crystal; space group; system; theory; remark; result
titanium carbide (TiC); Fm3̄m, No. 225; Arᵢ, other low-energy position, Ar in place of a host C pushed off-site, Ar neighbors Ti ×6 and C ×12, Ar offset 0.04 Å from the nearest regular C lattice site; DFT (r2SCAN); "not checked against measurements; the lowest interstitial has a host atom off its site, which may take a high barrier to reach"; "relative energy (above r2SCAN's most stable site, which has Ar next to 6 Ti and 4 C, host C displaced off the lattice sites; without zero-point energy) 0.10 eV"
tantalum nitride (Ta₂N); P3̄1m, No. 162; Cᵢ, another low site, C next to 6 Ta, host N displaced off the lattice sites, 2.14 Å from the nearest ideal Ta site; RPBE on rescaled r2SCAN geometries; "not checked against measurements; the lowest interstitial has a host atom off its site, which may take a high barrier to reach"; "relative energy (above r2SCAN's most stable site, which has C next to 6 Ta, host N displaced off the lattice sites; without zero-point energy) 0.07 eV"
intermetallic TiAl; P4/mmm, No. 123; Heᵢ, alternative low-energy configuration, He coordinated to 2 Ti and 2 Al, 1.57 Å from the closest Ti site of the defect-free lattice; DFT (r2SCAN); "not checked against measurements; run without spin, though r2SCAN would give the crystal moments"; "relative energy (above r2SCAN's most stable site, which has He next to 1 Ti and 4 Al; without zero-point energy) 0.07 eV"